Ta(HCl)(NH)Cl$_{3}$* decomposition to Ta(NH)Cl$_{3}$* and HCl* over the N-terminated (10-11) facet of epsilon-TaN
functional: harmonic transition-state theory on r2SCAN+rVV10//rev-vdW-DF2
remark: the same calculation in rev-vdW-DF2 missed its lab check on barriers; a reactant or product has no intact minimum
log10 of the forward rate constant in s⁻¹ at 200 °C: 12.3
log10 of the forward rate constant in s⁻¹ at 300 °C: 12.4
log10 of the forward rate constant in s⁻¹ at 400 °C: 12.5

the reaction Ti(N(CH3)2)2Cl2* + AlH2* → Ti(N(CH3)2)2Cl* + AlH2Cl* on Al-terminated Al3Ti(110)
functional: harmonic transition-state theory on optB88-vdW//rev-vdW-DF2
remark: the same calculation in rev-vdW-DF2 missed its lab check on barriers
log10 k$_{fwd}$ (s⁻¹ per site, unit coverages) at 200 °C: 7.5
log10 k$_{fwd}$ (s⁻¹ per site, unit coverages) at 300 °C: 8.5
log10 k$_{fwd}$ (s⁻¹ per site, unit coverages) at 400 °C: 9.2
log10 k$_{b}$ (s⁻¹ per site, unit coverages) at 300 °C: 5.7

transfer of the trimethylenemethane ligand from adsorbed Ru(tmm)(CO) to the Ru(0001) surface to leave adsorbed Ru(CO), tmm: trimethylenemethane
functional: harmonic transition-state theory on RPBE//rev-vdW-DF2
remark: close to its periodic image, so may depend on the cell's size
log10 of the forward rate constant in s⁻¹ at 200 °C: 3.1
log10 of the forward rate constant in s⁻¹ at 300 °C: 4.7
log10 of the forward rate constant in s⁻¹ at 400 °C: 5.9
log10 k$_{b}$ (s⁻¹ per site, unit coverages) at 300 °C: 4.8

the reaction AlH(N(CH3)3)* → Al(N(CH3)3)* + H* on Al/Co-terminated CoAl(110)
functional: harmonic transition-state theory on RPBE//rev-vdW-DF2
log10 of the forward rate constant in s⁻¹ at 200 °C: 13.0
log10 of the forward rate constant in s⁻¹ at 300 °C: 13.1
log10 of the forward rate constant in s⁻¹ at 400 °C: 13.1
log10 k$_{b}$ (s⁻¹ per site, unit coverages) at 300 °C: 10.6

loss of the acetylacetonate ligand from Al(N(CH$_{3}$)$_{2}$)(acac)* to give Al(N(CH$_{3}$)$_{2}$)* and acac* on Al/Ni-terminated NiAl(110), acac: acetylacetonate
functional: harmonic transition-state theory on r2SCAN+rVV10//rev-vdW-DF2
remark: the same calculation in rev-vdW-DF2 missed its lab check on barriers
log10 of the forward rate constant in s⁻¹ at 200 °C: -6.4
log10 of the forward rate constant in s⁻¹ at 300 °C: -2.6
log10 of the forward rate constant in s⁻¹ at 400 °C: 0.0
log10 k$_{b}$ (s⁻¹ per site, unit coverages) at 300 °C: 8.8

formation of Si* and Me-amd* from SiN(C(CH$_{3}$)(NCH$_{3}$))(CH$_{3}$)* on the (111) facet of Rh, Me-amd: N,N'-dimethylacetamidinate
functional: harmonic transition-state theory on rev-vdW-DF2
remark: this method missed its lab check on barriers
log10 of the forward rate constant in s⁻¹ at 200 °C: 9.7
log10 of the forward rate constant in s⁻¹ at 300 °C: 10.2
log10 of the forward rate constant in s⁻¹ at 400 °C: 10.6
log10 k$_{b}$ (s⁻¹ per site, unit coverages) at 300 °C: 9.0

the reaction CH3CH* + O* → CH2CH* + OH* on W(110)
functional: harmonic transition-state theory on rev-vdW-DF2
remark: this method missed its lab check on barriers
log10 k$_{fwd}$ (s⁻¹ per site, unit coverages) at 200 °C: -0.9
log10 k$_{fwd}$ (s⁻¹ per site, unit coverages) at 300 °C: 1.6
log10 k$_{fwd}$ (s⁻¹ per site, unit coverages) at 400 °C: 3.3
log10 k$_{b}$ (s⁻¹ per site, unit coverages) at 300 °C: 5.6

reaction star-C4* → CCC* + C* on Ni-terminated δ-Ni2Si(100) (axes b < a < c), star-C4: three bare carbon atoms around a fourth
functional: harmonic transition-state theory on optB88-vdW//rev-vdW-DF2
remark: the same calculation in rev-vdW-DF2 missed its lab check on barriers; the surface itself rearranges
log10 of the forward rate constant in s⁻¹ at 200 °C: 4.8
log10 of the forward rate constant in s⁻¹ at 300 °C: 6.3
log10 of the forward rate constant in s⁻¹ at 400 °C: 7.4

the reaction Si2H6* + Cl* → SiH3SiH2* + HCl* on Ni/Si-terminated NiSi(111)
functional: harmonic transition-state theory on optB88-vdW//rev-vdW-DF2
remark: the same calculation in rev-vdW-DF2 missed its lab check on barriers
log10 k$_{fwd}$ (s⁻¹ per site, unit coverages) at 200 °C: 1.5
log10 k$_{fwd}$ (s⁻¹ per site, unit coverages) at 300 °C: 3.6
log10 k$_{fwd}$ (s⁻¹ per site, unit coverages) at 400 °C: 5.1
log10 k$_{b}$ (s⁻¹ per site, unit coverages) at 300 °C: 5.7

the reaction SiH2I2* → SiHI2* + H* on Si-terminated IrSi(011) (axes b < a < c)
functional: harmonic transition-state theory on rev-vdW-DF2
remark: this method missed its lab check on barriers; it probably has a faster way to split
log10 of the forward rate constant in s⁻¹ at 200 °C: 12.3
log10 of the forward rate constant in s⁻¹ at 300 °C: 12.3
log10 of the forward rate constant in s⁻¹ at 400 °C: 12.3
log10 k$_{b}$ (s⁻¹ per site, unit coverages) at 300 °C: -2.6
log10 of the reaction probability per gas-surface collision at 300 °C: 0.0

CC(O)CC(C)O* → CC(O)CCO* + C* on Mo(321)
functional: harmonic transition-state theory on optB88-vdW//rev-vdW-DF2
remark: the same calculation in rev-vdW-DF2 missed its lab check on barriers
log10 of the forward rate constant in s⁻¹ at 200 °C: 1.1
log10 of the forward rate constant in s⁻¹ at 300 °C: 3.3
log10 of the forward rate constant in s⁻¹ at 400 °C: 4.8
log10 k$_{b}$ (s⁻¹ per site, unit coverages) at 300 °C: 2.2

reaction SiH2I* → SiHI* + H* on Si-terminated ZrSi2(021) (axes c < a < b)
functional: harmonic transition-state theory on optB88-vdW//rev-vdW-DF2
remark: the same calculation in rev-vdW-DF2 missed its lab check on barriers
log10 of the forward rate constant in s⁻¹ at 200 °C: 7.2
log10 of the forward rate constant in s⁻¹ at 300 °C: 8.2
log10 of the forward rate constant in s⁻¹ at 400 °C: 8.9
log10 k$_{b}$ (s⁻¹ per site, unit coverages) at 300 °C: 5.4